At the r2SCAN level, Sc6CuAl5 intermetallic (Cmmm) shows a reflectance (450 nm) of 51 %, a reflectance (550 nm) of 57 %, a reflectance (633 nm) of 58 % and a reflectance (650 nm) of 59 %.